Calculated properties

TaRuCo2 [P4/mmm] (+3.6% shear strain between [110] and [001]) was studied in DFT (LDA), where its density of states within about 0.2 eV of the Fermi energy equals 1.008 states/eV per atom, its average band velocity magnitude at EF equals 3.348 10⁵ m/s, its E_strained − E_unstrained equals 9.837 meV atom⁻¹ and its shearing stress equals 7.171 GPa.
Within DFT-PBEsol, Co2Pt3Ni [C2/m, monoclinic] (-1% biaxial strain in the (001) plane) is found to have a density of states within about 0.2 eV of the Fermi energy of 1.079 states/eV per atom, a spin polarization near EF of -63.34 %, a maximum site-projected spin moment of 1.855 μ_B, an E_strained − E_unstrained of 3.233 meV atom⁻¹ and an average in-plane stress (tensile positive) of -4.027 GPa.
Pt4SiPb3 [Pm, monoclinic] was studied in DFT-PBEsol, where its density of states within about 0.2 eV of the Fermi energy equals 0.347 states/eV per atom.
GaVSe4 [Cmmm] was studied in DFT-PBEsol, where its density of states within about 0.2 eV of the Fermi energy equals 0.571 states/eV per atom, its spin polarization near EF equals 34.69 % and its maximum site-projected spin moment equals 0.360 μ_B.
Within DFT (LDA), MnVP2 [P-3m1, trigonal] is found to have a density of states within about 0.2 eV of the Fermi energy of 0.823 states/eV per atom, an average band velocity magnitude at EF of 2.363 10⁵ m/s, a spin polarization near EF of 6.56 % and a maximum site-projected spin moment of 1.443 μ_B.
NbZrO4 [P-4m2, tetragonal] was studied in DFT-PBEsol, where its density of states within about 0.2 eV of the Fermi energy equals 0.626 states/eV per atom.
Within DFT-PBE, Ti3W4 [Fmmm, orthorhombic] (+1.6% uniaxial strain along [001]) is found to have a density of states within about 0.2 eV of the Fermi energy of 1.214 states/eV per atom, an E_strained − E_unstrained of 2.321 meV atom⁻¹ and a uniaxial stress (tension positive) of 3.026 GPa.
AuCu3Sn4 [P2/m, monoclinic] (+1.6% biaxial strain in the (001) plane, other dimensions held) was studied in DFT-PBE, where its density of states within about 0.2 eV of the Fermi energy equals 0.363 states/eV per atom and its average in-plane stress (tensile positive) equals 2.410 GPa.